Computed values

1. AgGa3As2Se2 in P-4m2: PET-MAD-S 1.6+D3(BJ) (machine-learned potential) (remark: without LO-TO splitting) top optical phonon 275 cm-1
2. Ba2PtSe in R-3m: r2SCAN lowest optical phonon at the zone centre (negative if imaginary) 60.96 cm⁻¹, mean lattice thermal conductivity at 300 K 2.664 W/(m K), lattice thermal conductivity across the c axis at 300 K 2.726 W/(m K), lattice thermal conductivity along the c axis at 300 K 2.540 W/(m K), mean lattice thermal conductivity at 300 K with a single isotope of each element 2.682 W/(m K)
3. SrYCd4 in I-4m2, cell parameters taken from SrYGa4: r2SCAN+SOC computed band gap 0.00 eV
4. MgHgZn2Te4 in P3m1, -1% biaxial strain parallel to (0001): HSE06 lowest optical phonon at the zone centre (negative if imaginary) 25.54 cm⁻¹
5. Li2PtH6 in Fm-3m, +1.2% biaxial strain parallel to (001): CHGNet 0.3.0 (machine-learned potential) volume 8.5 Å³/atom
6. CuGaSeTe in I212121, +2.4% biaxial strain parallel to (100): PET-OMat-S+D3(BJ) (machine-learned potential) energy relative to the unstrained cell 5.297 meV/atom, mean in-plane stress, positive in tension 1.460 GPa
7. Zr3Mg2 in R-3m: PBEsol energy of formation 0.14 eV/atom
8. Cd3Cu in Pmm2: SOGGA density of states within about 0.2 eV of the Fermi level 0.237 states/eV per atom, mean Fermi velocity 12.87 10⁵ m/s
9. NaCdIrH6 in F-43m: HISS+SOC computed band gap 5.15 eV
10. BiOI in C2/m: r2SCAN+D3(BJ) (remark: without LO-TO splitting) top optical phonon 522 cm-1
11. V6CO2 in P-31m: HSE06 density of states within about 0.2 eV of the Fermi level 0.515 states/eV per atom
12. MoIrNiZn in I-4m2: HSE06 computed band gap 0.00 eV
13. Na3VH6 in R-3: PET-OMat-S (machine-learned potential) energy of formation -0.09 eV/atom
14. NbTiSiGe3 in C2: PBEsol bulk modulus 147 GPa
15. stannite Ag2CdSnSe4, +4.5% biaxial strain parallel to (110): PBEsol lowest optical phonon at the zone centre (negative if imaginary) 32.28 cm⁻¹
16. SrSnP2O8 in P-3: HSE06 lowest optical phonon at the zone centre (negative if imaginary) 41.49 cm⁻¹